Calculated properties

| Compound | Space group | System | Functional | Remark | Result |
|---|---|---|---|---|---|
| excess Y atom dissolved in P-doped SiO2 glass with P:Si of 1:8 | - | q = +3, midgap Fermi level, mean over the most stable site in each supercell | HSE06 on r²SCAN geometries | not checked against measurements; the glass is a bond-switching model | solution energy relative to a free yttrium atom -5.32 eV |
| TiAlN2 | I41/amd | I trapped at a vacancy of Al, I next to 6 N and 1 Ti, one Ti atom moved from its own site to a site of Al, including the vacancy's formation, I taken from I2 gas, removed Al referred to the pure element | r2SCAN | not checked against measurements | dissolution energy neglecting zero-point vibrations 11.52 eV; ZPE-corrected solution energy 11.55 eV |
| hexagonal Hf | P63/mmc, No. 194 | C_i, energetically preferred site, surrounded by 6 Hf, C chemical potential set by diamond | RPBE on rescaled r²SCAN geometries | the same calculation in r2SCAN missed its lab check on heats of solution | dissolution energy neglecting zero-point vibrations -1.88 eV |
| added Sn atom in a-SiCN:H (H content 21 at.%) | - | q = +1, midgap Fermi level, mean over the most stable site in each supercell | PBEsol on r²SCAN geometries | not checked against measurements; the glass is a bond-switching model; the guest binds to a flaw of the glass in some cells; the glass settled further in some cells; charge or spin leaves the guest in some cells | insertion energy relative to bulk Sn 2.69 eV; solution energy relative to a free tin atom -0.88 eV |
| amorphous As2Se3 | - | one CO2 molecule, at one cell's lowest site, centred 2.96 Å from the nearest atom of the undisturbed glass, closest contact O to As 3.15 Å | r²SCAN on r²SCAN+rVV10 geometries | not checked against measurements; a learned potential made the glass | solution energy (relative to the free gas, negative if bound) -0.13 eV |
| orthorhombic TiSi | Pnma, No. 62 | Rh_Ti | r2SCAN | not checked against measurements | solution energy of Rh relative to bulk Rh and bulk Ti 1.41 eV |
| tetragonal IrO2 | P42/mnm, No. 136 | Co_Ir, element-rich limits at μ_i = μ_i(pure element) or where a vacancy formation energy reaches zero, other compounds neglected | r2SCAN | not checked against measurements | defect formation energy of dissolved Co, Ir-rich chemical potentials, bulk Co reference -0.70 eV; defect formation energy of dissolved Co, O-rich chemical potentials, bulk Co reference -3.56 eV |
| hexagonal VN | P-6m2, No. 187 | Be_N | r2SCAN | not checked against measurements; a structure wasn't relaxed in its final electronic state | heat of solution of beryllium (references: bulk Be, N2) 6.87 eV |
| amorphous InGaZnO4 with one added Cr atom | - | q = +4, midgap Fermi level, mean over the most stable site in each supercell | DD-PBE0 on r²SCAN geometries | not checked against measurements; a learned potential made the glass | solution energy relative to a free chromium atom -7.53 eV |
| amorphous Al3O3N with one added W atom | - | charge state q = 0, lowest-energy site per supercell, averaged over supercells | PBEsol on r²SCAN geometries | not checked against measurements; a learned potential made the glass | insertion energy relative to bulk W 5.48 eV; solution energy relative to a free tungsten atom -3.67 eV |
| cubic RuSi | Pm-3m, No. 221 | Y_Si, element-rich limits at μ_i = μ_i(pure element) or where a vacancy formation energy reaches zero, other compounds neglected | r2SCAN | not checked against measurements | defect formation energy of dissolved Y, Ru-rich chemical potentials, bulk Y reference 0.58 eV; defect formation energy of dissolved Y, Si-rich chemical potentials, bulk Y reference 0.85 eV |
| hexagonal Ti2AlN | P63/mmc, No. 194 | Fe_N | r2SCAN | not checked against measurements | heat of solution of iron (references: bulk Fe, N2) 8.08 eV |
| trigonal V2N | P-31m, No. 162 | Be_N, energetically preferred site among the inequivalent ones | PBEsol on r²SCAN geometries | not checked against measurements | heat of solution of beryllium (references: bulk Be, N2) 5.00 eV |
| Ta4N5 | I4/m | F trapped at a vacancy of Ta, F next to 2 Ta and 3 N, including the vacancy's formation, F taken from F2 gas, removed Ta referred to the pure element | r²SCAN+rVV10 on rescaled r²SCAN geometries | not checked against measurements | dissolution energy neglecting zero-point vibrations 1.04 eV; heat of solution with the ZPE correction calculated in r2SCAN 1.08 eV |
| an extra Rh atom in amorphous Zn2SiO4 | - | charge -1, Fermi level at mid-gap, mean over cells' lowest sites | PBEsol on r²SCAN geometries | not checked against measurements; a learned potential made the glass; the glass settled further in some cells | insertion energy relative to bulk Rh 3.67 eV; solution energy relative to a free rhodium atom -3.00 eV |
| hexagonal TaB2 | P6/mmm, No. 191 | bound F–vacancy pair, with the vacancy on the Ta site,, 1 B around F, host B atoms off their lattice positions, vacancy creation counted, references F2 gas and pure Ta | PBEsol on rescaled r²SCAN geometries | not checked against measurements; the real crystal is probably full of vacancies, unlike this ideal one | dissolution energy neglecting zero-point vibrations 0.33 eV; heat of solution with the ZPE correction calculated in r2SCAN 0.39 eV |
| cubic Mo | Im-3m, No. 229 | La_Mo | PBEsol on r²SCAN geometries | not checked against measurements | heat of solution of La from bulk lanthanum 2.73 eV |
| an extra W atom in organosilicate glass (SiCOH) with one methyl group to each Si | - | charge +2, Fermi level at mid-gap, mean over cells' lowest sites | r2SCAN | not checked against measurements; the glass is a bond-switching model | insertion energy relative to bulk W 7.64 eV; solution energy relative to a free tungsten atom -0.29 eV |
| cubic Mo3Si | Pm-3n, No. 223 | Mn_Mo, element-rich limits at μ_i = μ_i(pure element) or where a vacancy formation energy reaches zero, other compounds neglected | PBEsol on r²SCAN geometries | not checked against measurements | defect formation energy of dissolved Mn, Mo-rich chemical potentials, bulk Mn reference 0.53 eV; defect formation energy of dissolved Mn, Si-rich chemical potentials, bulk Mn reference 0.03 eV |
| cubic ScAl | Pm-3m, No. 221 | Cr_Al, element-rich limits at μ_i = μ_i(pure element) or where a vacancy formation energy reaches zero, other compounds neglected | PBEsol on r²SCAN geometries | not checked against measurements | defect formation energy of dissolved Cr, Sc-rich chemical potentials, bulk Cr reference 0.37 eV; defect formation energy of dissolved Cr, Al-rich chemical potentials, bulk Cr reference 1.31 eV |
| trigonal W2C | P-31m, No. 162 | Ge_W, element-rich limits at μ_i = μ_i(pure element) or where a vacancy formation energy reaches zero, other compounds neglected | r2SCAN | not checked against measurements | defect formation energy of dissolved Ge, W-rich chemical potentials, bulk Ge reference 3.05 eV; defect formation energy of dissolved Ge, C-rich chemical potentials, bulk Ge reference 3.01 eV |
| cubic WN | Pm-3m, No. 221 | Cd_N | optB86b-vdW on r²SCAN geometries | not checked against measurements | heat of solution of cadmium (references: bulk Cd, N2) 5.59 eV |
| ZrSi2 | Cmcm | interstitial Rh | RPBE on r²SCAN geometries | not checked against measurements | heat of solution of Rh from bulk rhodium -1.17 eV |
| cubic RhAl | Pm-3m, No. 221 | Fe_Al, element-rich limits at μ_i = μ_i(pure element) or where a vacancy formation energy reaches zero, other compounds neglected | r2SCAN | not checked against measurements | defect formation energy of dissolved Fe, Rh-rich chemical potentials, bulk Fe reference -0.37 eV; defect formation energy of dissolved Fe, Al-rich chemical potentials, bulk Fe reference 1.41 eV |